Simulation summary

r2SCAN meta-GGA gives PaCsB2O6 (Pmn21) an energy spacing of the two uppermost valence bands of 0.00 eV.
r2SCAN meta-GGA gives AgCo4Hf (F-43m) a N(EF) including spin-orbit coupling of 1.02 per eV per atom.